Simulation summary

crystal	symmetry	case	method	result
Al2CuIr	#67	-	r2SCAN meta-GGA	bulk modulus 192 GPa
CdCuAgGeSe4	#82	Li interstitial	the study of a defect (r²SCAN, against HSE06's band edges)	defect's formation energy in mid-gap, under the growth that favours it 0.58 eV; interstitial's formation energy in mid-gap, from its element -1.51 eV
BaLa2Se4	I-42d	-	HSE06 hybrid DFT	calculated band gap 2.58 eV
SnK2O2	#2	(010) surface	r²SCAN+rVV10	surface energy 0.39 J/m²